Simulation summary

When BaIn4P4Sr (#164) is calculated with HSE06, the calculated E_g is 0.81 eV.
We ran r2SCAN+rVV10 on Br3CsHg (#25) and found that its pressure coefficient of the mean refractive index is 50.87 10⁻³ per GPa, its max. stress optical coefficient (SOC) is 65.2 per TPa, its maximum acousto-optical figure of merit n⁶p²/(ρv³) for longitudinal sound waves is 119.79 10⁻¹⁵ s³/kg and its maximum Brillouin figure of merit n⁷p²/(ρv) is 992.3 10⁻⁹ m² s/kg.
When Au3Rb3Sb2 (#166) is calculated with r2SCAN, of the electrons alone, at long wavelengths, the linear birefringence is 0.275 and the n is 2.839.
We ran HSE06 on InS2Y (#164) and found that its calculated direct band gap is 2.24 eV.